Computed values

ScLuY2O6 [I-42m] was studied in DFT-PBEsol, where its mean electron effective mass equals 0.39 m_e.

silica (SiO2) [Pna2_1] (-3% [001] uniaxial strain) was studied in PW91, where its mean electron effective mass equals 0.68 m_e. As measured, SiO2 (amorphous) has an electron mass of 0.5 m_e (film, tunnelling effective mass, thermally grown thin oxide, Fowler-Nordheim tunnelling).